Calculated properties

Compound & Symmetry & Theory & Remark & Magnetic moment [Bohr magnetons per atom] \\
\hline
monoclinic Na3Mg2SbO6 & C2/m & r2SCAN meta-GGA & - & 0.00 \\
Y3CuSiS7 & P63 & r2SCAN meta-GGA & - & 0.00 \\
ThNTe3 & P4/nmm & r2SCAN+rVV10 & - & 0.00 \\
tetragonal SrO (strontium monoxide) & P4/mnc & r2SCAN meta-GGA & - & 0.00 \\
hexagonal Zn3CoMn3O7 & P6_3 & r2SCAN meta-GGA & - & 0.00 \\
orthorhombic Cu2MnGeSe4 & Pmn2_1 & r2SCAN meta-GGA & - & 0.00 \\
cubic AuHg & Pm-3m & r2SCAN meta-GGA & - & 0.00 \\
trigonal Ba9Bi2S6 & P-31m & r2SCAN+rVV10 & - & 0.00 \\
Pa2SnO6 & Cmcm & r2SCAN meta-GGA & - & 0.00 \\
orthorhombic MgSb2S4 & Pnma & r2SCAN meta-GGA & - & 0.00 \\
Ti8IrPt7Ge8 & Imm2 & r2SCAN meta-GGA & the magnetic order is undecided & 0.03 \\
tetragonal ZnCrO4 (zinc chromate(VI)) & I-4 & r2SCAN+rVV10 & - & 0.00 \\
trigonal Ti4AuB7 & P-3m1 & r2SCAN meta-GGA & - & 0.00 \\
fcc elemental cerium & - & r2SCAN meta-GGA & - & 0.00 \\
monoclinic ScAl7O12 & Pc & r2SCAN meta-GGA & - & 0.00 \\
Sr3LuHfO5N & Cc & r2SCAN meta-GGA & - & 0.00 \\
cubic LiTcO4 (lithium pertechnetate) & F-43m & HSEsol & - & 0.00 \\
ZnInGeN3 & P21 & r2SCAN meta-GGA & - & 0.00 \\
Sn3GeSe4 & Pmc21 & r2SCAN+rVV10 & - & 0.00 \\
orthorhombic Sr5Mg24Ge18 & Cmmm & r2SCAN meta-GGA & - & 0.00 \\
monoclinic TlSr16Hf7O32 & P2/m & r2SCAN meta-GGA & the magnetic order is undecided & 0.02 \\
trigonal Al4AsP3 & P3m1 & r2SCAN+rVV10 & - & 0.00 \\
orthorhombic Y4Ga3Te & Cmcm & r2SCAN meta-GGA & the magnetic order is undecided & 0.11 \\
PtZn2 & Cmmm & r2SCAN+rVV10 & - & 0.00 \\
TlHfO(AsO4) & Pna21 & r2SCAN meta-GGA & - & 0.00 \\
CaMgCdP2 & P3m1 & r2SCAN meta-GGA & - & 0.00 \\
Cd3(OH)2Cl4 & R-3m & HSE06+D3 & - & 0.00 \\
α-germanium(II) telluride & R3m & vdW-DF3-opt2 & - & 0.00 \\
sulvanite-type copper tantalum selenide & P-43m & r2SCAN+rVV10 & - & 0.00 \\
Ba4La2Cu5TaO14 & P4/mbm & r2SCAN meta-GGA & - & 0.00 \\
Cu5AuGe5BO18 & P1 & r2SCANh & - & 0.00 \\
X1-erbium oxyorthosilicate & - & r2SCAN meta-GGA & 4f moments left out & 0.00 \\